First-principles data

We ran r²SCAN on Ir$_2$CdS$_4$ [#227] and found that its theoretical energy band gap is 1.3 eV.